Calculated properties

DD-RSH-CAM, with the vacuum from r2SCAN+rVV10 gives the SrCd2Br6 (0001) surface [P-31m] (against: CdTe) an ionization energy (IE) calculated with the DD-RSH-CAM hybrid functional of 8.98 eV and a DD-RSH-CAM electron affinity of 3.27 eV. DD-RSH-CAM, with the vacuum from r2SCAN+rVV10 predicts that the Na2PbF6 (110) surface [Immm] has an ionization energy (IE) calculated with the DD-RSH-CAM hybrid functional of 13.10 eV and a DD-RSH-CAM electron affinity of 5.45 eV. DD-RSH-CAM, with the vacuum from r2SCAN+rVV10 gives the (0001) surface of ZnAlSbI [P-3m1] an ionization energy (IE) calculated with the DD-RSH-CAM hybrid functional of 4.41 eV and a DD-RSH-CAM electron affinity of 2.97 eV. DD-RSH-CAM, with the vacuum from r2SCAN+rVV10 predicts that the CdAl2Te4 (001) surface [I-42m] has an ionization energy (IE) calculated with the DD-RSH-CAM hybrid functional of 5.35 eV and a DD-RSH-CAM electron affinity of 2.94 eV. DD-RSH-CAM, with the vacuum from r2SCAN+rVV10 predicts that the PbZrSi2O8 (100) surface [Pmma] has an ionization energy (IE) calculated with the DD-RSH-CAM hybrid functional of 9.97 eV and a DD-RSH-CAM electron affinity of 5.69 eV. DD-RSH-CAM, with the vacuum from r2SCAN+rVV10 gives the Rb3Cu3As2 (0001) surface [R-3m] an ionization energy (IE) calculated with the DD-RSH-CAM hybrid functional of 2.71 eV and a DD-RSH-CAM electron affinity of 0.13 eV.